DFT results

## Mo3VS2Se6 in Pm
vdW-DF-C09 results
electronic DOS in a window of about ±0.4 eV centered on the Fermi energy: 0.313 states/eV per atom

## SrMg$_{6}$Zn$_{4}$ in P-6m2, #187
OFR2 results
electronic DOS in a window of about ±0.4 eV centered on the Fermi energy: 0.377 states/eV per atom